First-principles data

Within r²SCAN+rVV10, Sc2Se2S (space group C2/m) is found to have an enthalpy of formation of -2.05 eV/atom.
Within DFT-HSE06, AgAlGeSe4 (space group I-4) is found to have a theoretical min. direct gap of 2.51 eV and a theoretical band gap including spin-orbit coupling of 2.38 eV. As measured, AgAlGeSe4 (phase not stated) has a band gap of 2.02 eV.
Within HSE06 with spin-orbit coupling where it matters, at 300 K, orthorhombic LaYO3 is found to have a conduction-band DOS effective mass from HSE06 of 3.49 m_0.
CdAl2 (space group P-3m1) was studied in DFT-r2SCAN, where its B_0 equals 75 GPa.